First-principles data

| Formula | Symmetry | Case | Method | Remark | Result |
|---|---|---|---|---|---|
| Na2HOBr | P21/m | (010) surface, 5.6 Å film | r²SCAN+D4 | - | electron affinity χ 1.60 eV |
| monoclinic Hf2Sn2S5Se3 | Pm | Sb-for-S substitution (site 2 of 5), 1 in 10 | HSE06+D3(BJ) | doubtful: a missing or small moment may come from starting with too little spin, or none | calculated energy of the lowest unoccupied state relative to the highest occupied state 0.000 eV; total spin moment m_s of the cell 0.000 Bohr magnetons; maximum local spin moment 0.000 Bohr magnetons |
| ScAgH4Cr2O10 | P-1 | neutral H interstitial, 36-atom cell | r²SCAN | - | total spin moment m_s of the cell 1 Bohr magnetons |
| orthorhombic Sc2BiSbO8(010) slab | Cmmm | 10.4 Å film | HSE | - | average nearest-neighbor distance 2.017 angstrom; slab thickness d between the centres of the outermost atoms 9.570 angstrom; shortest interatomic distance 1.937 angstrom |